Task: estimate the ωB97X-D3(BJ) result for the reactant complex of the gas-phase silylation GaF3 + Si2H6 → Ga(SiH3)F2 + SiH3F (singlet).
Answer: Ga-F distance (bond that the reaction breaks) 1.75 Å, Ga-F Mayer bond order (bond that the reaction breaks) 0.96, Si-Si distance (bond that the reaction breaks) 2.33 Å, Si-Si Mayer bond order (bond that the reaction breaks) 0.93, Ga-Si distance (bond that the reaction forms) 2.95 Å and Ga-Si Mayer bond order (bond that the reaction forms) 0.14

Task: estimate the rev-vdW-DF2 result for PF adsorbed on Si-terminated IrSi(011) (axes b < a < c).
Answer: shortest bond from adsorbate P to surface Ir 2.35 Å, shortest bond from adsorbate P to surface Si 2.43 Å and F-P bond length within the adsorbate 1.62 Å

Q: What does scalar-relativistic LDA give for an isolated Ga⁰–Tl⁰ atom pair (lowest electronic state found, relative to the separate atoms) (remark: not checked against measurements; lacks spin-orbit coupling, which matters here)?
A: The interaction energy (1.1 Å apart) is 130.4 eV, the interaction energy (1.2 Å apart) is 81.84 eV, the interaction energy (1.3 Å apart) is 51.66 eV, the interaction energy (1.4 Å apart) is 32.61 eV, the interaction energy (1.5 Å apart) is 20.43 eV and the interaction energy (1.6 Å apart) is 12.54 eV.

Q: What does ωB97X-D3(BJ) give for gaseous MoO2Cl(NH2)⁻ (doublet, anion of: amidochlorodioxomolybdenum) (remark: a structure keeps a stray imaginary mode)?
A: The Hirshfeld charge on the Mo atom is 0.66 e, the Hirshfeld charge on each O atom is -0.49 e, the Hirshfeld charge on the Cl atom is -0.39 e, the Hirshfeld charge on the amido ligand is -0.29 e, the Hirshfeld spin population on the Mo atom is 0.81 and the Hirshfeld spin population on each O atom is 0.04.

Task: estimate the transition-state theory on rev-vdW-DF2//r2SCAN+rVV10 (no better than guessing on published processes) result for the initial uptake of tetrakis(dimethylamido)hafnium after the inhibitor bis(dimethylamino)dimethylsilane (100 Pa; a full layer wherever it stays) on clean W(110) vs. a-Si₃N₄ bearing 4.3 NH₂/nm² and 4.3 NH/nm² (precursor at 10 Pa) (remark: this method missed its lab check on sticking probabilities; first steps on ideal surfaces, not a film's selectivity; one patch of a glass that a learned potential made; the slab has a lower form; this approach missed its lab check on selectivity; uptake on W(110) may be too high).
Answer: log10 of the uptake rate on W(110) over that on Si3N4 (150 °C) -18.3, log10 of the uptake rate on W(110) over that on Si3N4 (250 °C) -14.8 and log10 of the uptake rate on W(110) over that on Si3N4 (350 °C) -12.5

Q: What does PBEsol give for magnesium impurity at the CSL Σ5 (210)[001] symmetric tilt boundary in fcc iridium (one solute atom per 0.83 nm²) (remark: only its sign in r2SCAN was checked against measurements; the fracture surfaces are metastable)?
A: The Rice-Wang change in the work of separation per solute atom (negative if embrittling) (solute at its most stable site on either fracture surface) is -1.38 eV.

Task: estimate the r²SCAN result for Nb-doped In₂O₃ (Ia-3, 6.25% of In sites substituted, 1.9×10²¹ cm⁻³) (periodic array of neutral dopants, site beside 6 O, at the undoped r2SCAN lattice, site symmetry 2) (remark: the same calculation in HSE06 missed its lab check; another form is close in energy, and other methods may prefer it).
Answer: change from spin-orbit coupling in the optical effective mass (undoped host with as many electrons in rigid bands) 0.0 %

Q: What does HSE06 give for the N–vacancy pair in c-Si (net spin 0 μB at charge +1 and 1 μB at charge 0) (remark: such energies were too low in their lab check)?
A: The vertical emission energy if radiative (electron capture at charge +1) is 0.78 eV, the vertical photoionization energy (electron release from charge 0) is 1.09 eV, the vertical emission energy if radiative (hole capture at charge 0) is 0.05 eV and the vertical photoionization energy (hole release from charge +1) is 0.36 eV.

Q: What does B2GP-PLYP-D3(BJ)//ωB97X-D3(BJ) give for the gas-phase dissociative ionization e⁻ + MoO2Cl(OMe) → MoOCl(OMe) + O⁺ + 2 e⁻ (remark: not checked against measurements)?
A: The thermochemical threshold energy at 0 K is 20.28 eV.

Q: What does RPBE + Boltzmann transport give for Ru₂Sc (No. 194) (remark: the same calculation in r2SCAN missed its lab check; the mean free path is too short for Boltzmann transport to be reliable)?
A: The phonon-limited resistivity at 673 K (along a) is 185 μΩ cm, the phonon-limited resistivity at 673 K (along c) is 110 μΩ cm and the phonon-limited resistivity at 673 K (averaged over directions) is 151 μΩ cm.

Task: estimate the r2SCAN-D4//ωB97X-D3(BJ) result for the gas-phase ion-pair formation e⁻ + AlF3(py) → AlF2(py)⁺ + F⁻ + e⁻ (py: pyridine) (remark: not checked against measurements).
Answer: thermochemical threshold energy at 0 K 9.40 eV

Q: What does ωB97X-D3(BJ) give for gaseous SiH3(NC4H8) (name: (pyrrolidino)silane)?
A: The Hirshfeld charge on the Si atom is 0.34 e, the Hirshfeld charge on each lone H on the central Si is -0.09 e and the Hirshfeld charge on the pyrrolidino ligand is -0.08 e.

Task: estimate the r2SCAN on HSE06 geometries result for interstitial N in β-Si3N4 (P63/m) (charge -2, spin 1/2, about C1 symmetry, nucleus: N with 3 Si at 1.69 to 1.74 Å, 4.23 Å from the atom with the most spin) (remark: this charge is never the stable one; in a test radical the isotropic part was over 25% off the all-electron value).
Answer: isotropic ¹⁴N hyperfine coupling a 3.72 MHz and axial ¹⁴N hyperfine coupling b (A∥ = a + 2b) 1.18 MHz

Task: estimate the HSE06 ΔSCF on r2SCAN+rVV10 geometries result for a surface O atom (bonded to Si, and to Si of the adsorbate; level with the adsorbate-free surface's top heavy atom) beside reacted SiPh(OMe)3 (split into C8H11O2Si (on O) and CH3O (on Si)) on dehydrated amorphous SiO₂ with strained, exposed Si sites and 1.4 free OH/nm² (coverage 0.69 per nm²) (remark: its lab check passed, but had no case like this; one small patch, and a learned potential made the glass; the surface is metastable, as it has a lower form; other products may be lower).
Answer: core-level O 1s binding energy (from the vacuum level of the adsorbate-free surface, calibrated to one measured line) 536.93 eV and core-level O 1s binding-energy shift (relative to the substrate's own line) -1.22 eV

Task: estimate the r2SCAN+rVV10 result for bis(cyclopentadienyl)ruthenium adsorbed on TiN(111):F (one F in each N site of the next layer to grow) (0.93 nm² cell) (remark: not checked against measurements).
Answer: molecular adsorption energy (negative if bound) -0.50 eV

Q: What does RPBE give for the Σ5 (210)[001] symmetric tilt grain boundary in bcc W (remark: the same calculation in r2SCAN missed its lab check)?
A: The grain boundary energy is 2.534 J/m².

Q: What does r2SCAN-D4//PBE0-D3(BJ) give for the gas-phase reaction ZnHMe → ZnMe + H?
A: The bond dissociation enthalpy at 298 K is 325.2 kJ/mol.

Task: estimate the TASK on r2SCAN geometries result for InGaZnO₄:Y (R3m, 25% substitution on the Ga site, [Y] = 3.1×10²¹ cm⁻³) (crystal with Ga and Zn in separate layers, periodic array of neutral dopants, at the undoped r2SCAN lattice, no spin-orbit coupling) (remark: not checked against measurements).
Answer: band velocity relative to the undoped band's (corrected for the array's band folding, conduction band, at the level that one electron per dopant would reach) 1.06, spectral weight kept by the unfolded band (conduction band, at the level that one electron per dopant would reach) 86 %, share of the band on Y (conduction band, at the level that one electron per dopant would reach) 2.5 % and share of the band on the replaced atom before doping (conduction band, at the level that one electron per dopant would reach) 4.8 %

Task: estimate the harmonic transition-state theory on optB88-vdW//rev-vdW-DF2 result for the reaction CCN* → CN* + C* on Co/Si-terminated CoSi(100) (remark: the same calculation in rev-vdW-DF2 missed its lab check on barriers; the surface itself rearranges).
Answer: log10 of the backward rate constant in s⁻¹ (300 °C, per site at unit coverages) 4.4

Q: What does HSE06 + Boltzmann transport with a constant relaxation time give for Zn₅Sr (No. 62) (r2SCAN structure, axes b < c < a) (remark: the same calculation in r2SCAN missed its lab check on Hall coefficients for a constant mean free path; a component's sign depends on the scattering that is assumed)?
A: The ordinary weak-field Hall coefficient at 295 K (negative if electron-like) (field along a) is 1.25 ×10⁻¹⁰ m³/C, the ordinary weak-field Hall coefficient at 295 K (negative if electron-like) (field along b) is 0.332 ×10⁻¹⁰ m³/C, the ordinary weak-field Hall coefficient at 295 K (negative if electron-like) (field along c) is -0.043 ×10⁻¹⁰ m³/C and the ordinary weak-field Hall coefficient at 295 K (negative if electron-like) (averaged over directions) is 0.513 ×10⁻¹⁰ m³/C.

Task: estimate the r2SCAN with semicore states result for an In atom (bonded to 6 O at 2.05 to 2.36 Å) in amorphous multicomponent oxide with In, Ga and Zn cations in a mole ratio of 3:1:2 (defect-free, quenched sample 2) (remark: such values missed their lab check, which had only other elements; a learned potential made the glass).
Answer: quadrupole coupling C_Q of ¹¹⁵In -239 MHz

Task: estimate the harmonic transition-state theory on r2SCAN+rVV10//rev-vdW-DF2 result for SiH₂F₂* dissociation into SiHF₂* and H* on the Si-terminated C49-TiSi₂(021) surface (a < c < b) (remark: the same calculation in rev-vdW-DF2 missed its lab check on barriers).
Answer: log10 of the forward rate constant in s⁻¹ (200 °C) 12.2, log10 of the forward rate constant in s⁻¹ (300 °C) 12.2, log10 of the forward rate constant in s⁻¹ (400 °C) 12.2, log10 of the backward rate constant in s⁻¹ (300 °C, per site at unit coverages) 3.4 and log10 of the reaction probability per collision from the gas (300 °C) -1.8

Task: estimate the B2GP-PLYP-D3(BJ)//ωB97X-D3(BJ) result for gaseous nPr (name: propyl radical) (remark: not checked against measurements).
Answer: vertical ionization energy 8.33 eV and adiabatic ionization energy (the cation is rearranged) 7.19 eV

Task: estimate the rev-vdW-DF2//r2SCAN+rVV10 result for the ligand transfer F* + Sn(acac)2 → acac* + SnF(acac), which hands acac to a top Al atom (originally bonded to 4 F and 2 O) on amorphous AlOF (1.39 nm² cell) (remark: not checked against measurements; one site of one small amorphous model; the product has a lower form; the starting site has a lower form).
Answer: reaction energy (from the separated reactants to the separated products) 1.18 eV and desorption energy of the gaseous product 0.68 eV